Task: estimate the PBE0-D3(BJ) on r2SCAN+rVV10 geometries result for one NO molecule in a-SiBCN (8 at.% H, Si28B24N54C8H10 supercell) (at one cell's lowest site, centred 2.65 Å from the nearest atom of the undisturbed glass, closest contact O to H 2.35 Å) (remark: not checked against measurements; the glass is a bond-switching model; the search can miss sites where the gas takes an electron or reacts; for the intact gas, which may also react with the glass).
Answer: solution energy E_sol (gas-phase reference, negative = bound) -0.32 eV

Q: What does RPBE on r2SCAN geometries give for a Ge_C center in TiC (Fm-3m, cubic) (remark: not checked against measurements)?
A: The dissolution energy of Ge with bulk Ge and diamond as reference states is 3.52 eV.

Q: What does RPBE on rescaled r2SCAN geometries give for S bound to the N vacancy in TaN (P-62m, hexagonal) (S next to 5 Ta and 2 N, including the vacancy's formation, S taken from H2S with release of H2, removed N referred to the pure element) (remark: not checked against measurements)?
A: The E_sol (no ZPE) is 3.96 eV and the solution energy E_sol with r²SCAN ZPE is 3.92 eV.

Q: What does PBEsol on rescaled r2SCAN geometries give for O bound to the B vacancy in NbB2 (P6/mmm, hexagonal) (O next to 1 B, including the vacancy's formation, O taken from O2 gas, removed B referred to the pure element) (remark: not checked against measurements; the real crystal is probably full of vacancies, unlike this ideal one)?
A: The E_sol (no ZPE) is 1.05 eV and the solution energy E_sol with r²SCAN ZPE is 1.08 eV.

Task: estimate the RPBE on r2SCAN geometries result for an Os_Ni center in NiSi (Pnma, orthorhombic) (remark: not checked against measurements).
Answer: heat of solution of osmium (references: bulk Os and bulk Ni) 0.34 eV

Task: estimate the r²SCAN result for Au on Ti's site in RuTi (Pm-3m) (rich limits set by the pure elements or spontaneous vacancies, ignoring other compounds) (remark: not checked against measurements; may not be converged with the cell's size).
Answer: solution energy of Au under Ru-rich conditions, relative to bulk Au 0.76 eV and solution energy of Au under Ti-rich conditions, relative to bulk Au 2.46 eV

Q: What does PBEsol on r2SCAN geometries give for Pt on Ta's site in Ta2C (P-3m1) (remark: not checked against measurements)?
A: The heat of solution of platinum (references: bulk Pt and bulk Ta) is 2.14 eV.

Task: estimate the PBEsol on r2SCAN geometries result for interstitial vanadium in TaC (Fm-3m, cubic) (remark: not checked against measurements).
Answer: V defect formation energy (reference: elemental bulk V) 7.80 eV

Task: estimate the PBEsol on r2SCAN geometries result for Li on Ta's site in Ta4N3 (I4/mmm) (vacancy-ordered rock-salt structure, the lowest of the inequivalent sites) (remark: not checked against measurements).
Answer: heat of solution of lithium (references: bulk Li and bulk Ta) -0.26 eV

Task: estimate the r²SCAN result for a Mg_i center in Pd2Si (P-62m, hexagonal) (remark: not checked against measurements).
Answer: Mg defect formation energy (reference: elemental bulk Mg) -0.26 eV

Q: What does PBEsol on r2SCAN geometries give for interstitial Ag in amorphous La2Si2O7 (charge -1, Fermi level at mid-gap, mean over cells' lowest sites) (remark: not checked against measurements; a learned potential made the glass)?
A: The solution energy with respect to elemental bulk Ag is 2.85 eV and the solution energy with a gas-phase Ag atom as reference is -0.24 eV.

Q: What does RPBE on r2SCAN geometries give for a Cr_Si center in NbSi2 (P6222, hexagonal) (remark: not checked against measurements)?
A: The heat of solution of chromium (references: bulk Cr and bulk Si) is 1.86 eV.

Task: estimate the DD-PBE0 on r2SCAN geometries result for one additional Ir atom in normal-density a-SiO2 (bond-switching model) (charge -1, Fermi level at mid-gap, mean over cells' lowest sites) (remark: not checked against measurements; the glass is a bond-switching model).
Answer: solution energy with a gas-phase Ir atom as reference 0.69 eV

Task: estimate the PBEsol on r2SCAN geometries result for a Hf_Mo center in Mo3Si (Pm-3n, cubic) (remark: not checked against measurements).
Answer: heat of solution of hafnium (references: bulk Hf and bulk Mo) -0.10 eV

Q: What does HSE06 on r2SCAN geometries give for interstitial Hf in amorphous Si3N4 (charge +2, Fermi level at mid-gap, mean over cells' lowest sites) (remark: not checked against measurements; a learned potential made the glass; the guest binds to a flaw of the glass in some cells)?
A: The solution energy with a gas-phase Hf atom as reference is -5.95 eV.

Task: estimate the PBEsol on r2SCAN geometries result for a Na_i center in Nb4N3 (I4/mmm, tetragonal) (remark: not checked against measurements).
Answer: Na defect formation energy (reference: elemental bulk Na) 7.49 eV